Simulation summary

monoclinic titanium(IV) oxide in C2/m, #12 / r2SCAN / binding energy of a hydrogen-like acceptor 3.3 meV / orbital radius of a hydrogen-like acceptor 23.5 Å / static permittivity that screens a point charge 97.2
rhombohedral Na2 Pb2 Se2 Te1 in R3m, #160 / r2SCAN+rVV10 / binding energy of a hydrogen-like acceptor 4.4 meV / orbital radius of a hydrogen-like acceptor 22.2 Å / binding energy of a hydrogen-like donor 1.1 meV / orbital radius of a hydrogen-like donor 98.4 Å / static permittivity that screens a point charge 71.0